4H-SiC, O<sub>i</sub> defect, total magnetic moment 1 μB for q = -1 and 0 μB for q = -2, metastable configuration at q = -1 by DD-r²SCAN + one-dimensional multiphonon theory with HSE06 coupling (remark: one charge is never the lowest (negative U); the carrier changes its orbital on the way; from an extrapolated curve; near or past the s-wave limit, so it only shows fast capture; such values missed their lab check badly, and real capture can be far faster) → direct nonradiative multiphonon hole capture cross section at T = 300 K, initial charge state -2 1.3e-13 cm²
α-GaN, V<sub>N</sub>–In<sub>Ga</sub>, μ<sub>tot</sub>(q = +3) = 0 μB, μ<sub>tot</sub>(q = +2) = 1 μB by HISS + one-dimensional multiphonon theory with HSE06 coupling (remark: the repulsion is overstated; depends on where the coupling is taken; such values missed their lab check badly, and real capture can be far faster) → direct nonradiative multiphonon hole capture cross section at T = 300 K, initial charge state +2 5.2e-21 cm²
monoclinic HfO<sub>2</sub>, H<sub>i</sub>–Al<sub>Hf</sub>, total magnetic moment 1 μB for q = -1 and 0 μB for q = -2, metastable configuration at q = -1 by HISS + one-dimensional multiphonon theory with HSE06 coupling (remark: one charge is never the lowest (negative U); it has rearranged away from the named sites; one vibration describes it poorly; depends on where the coupling is taken; such values missed their lab check badly, and real capture can be far faster) → σ<sub>n</sub> (direct multiphonon, 300 K, q = -1) 1.9e-21 cm²